Calculated properties

According to DFT-r2SCAN, V<sub>S</sub>–V<sub>S</sub> in zinc-blende ZnS (charge +2) (remark: such values missed their lab check, which had only other elements) has an initial-state S 2p core-level shift ΔE<sub>B</sub> with respect to the perfect crystal for the atom at 3.7 Å from the defect centre of 0.87 eV, an initial-state S 2p core-level shift ΔE<sub>B</sub> with respect to the perfect crystal for the atom at 3.8 Å from the defect centre of 1.08 eV, an initial-state Zn 2p core-level shift ΔE<sub>B</sub> with respect to the perfect crystal for the atom at 3.9 Å from the defect centre of 1.28 eV, an initial-state Zn 2p core-level shift ΔE<sub>B</sub> with respect to the perfect crystal for the atom at 4.0 Å from the defect centre of 1.39 eV, a Zn 2p binding-energy shift from the defect-free crystal in the initial-state approximation (average of 2 atoms 4.2 Å from the defect center) of 0.51 eV and an initial-state Zn 2p core-level shift ΔE<sub>B</sub> with respect to the perfect crystal for the atom at 4.3 Å from the defect centre of 0.62 eV.